[SG4] BaMg₂O₃ (Immm), +1.6% biaxial strain in the (100) plane: energy relative to the unstrained cell = 3.508 meV/atom, mean in-plane stress, positive in tension = 2.868 GPa
[DFT (r2SCAN)] cadmoselite (CdSe), +1% biaxial strain in the (10-10) plane, other dimensions held: energy relative to the unstrained cell = 2.030 meV/atom, mean in-plane stress, positive in tension = 1.099 GPa